DFT results

DFT-HSE06 run on La2Ni2Ga (P4/mbm) finished: theoretical band gap = 0.0 eV
HSE06+D3 run on AsSeCl (C2/m), sheet, number of layers: 3 finished: theoretical band gap = 1.7 eV